Simulation summary

[PBEsol] barium silicide (BaSi2), slab model of the (11-20) surface, about 10 Å thick: D(E) averaged from about 0.2 eV below to about 0.2 eV above EF = 0.323 states/eV per atom
[rev-vdW-DF2] CuAgLi2H4O4 (P2), Mg substituting for Li (site 2 of 2), 1 in 4: calculated largest Eg near the Fermi energy = 0.344 eV, calculated gap between the highest occupied and lowest unoccupied levels = 0.000 eV